We ran mBEEF on MAX-phase Nb₂GaC (-1.5% (0001) biaxial strain) and found that its mean density of states in a window of roughly ±0.2 eV centred on EF is 0.403 states/eV per atom, its total energy per atom referenced to zero strain is 5.520 meV atom⁻¹ and its ⟨σ∥⟩ (tension positive) is -4.206 GPa.
We ran GGA-PBEsol on Cu4 Te4 Ti1 (space group I4̄2m) (ε = +1.5% along [110], all other strain components zero) (remark: without LO-TO splitting) and found that its top zone-centre optical mode is 279 cm-1.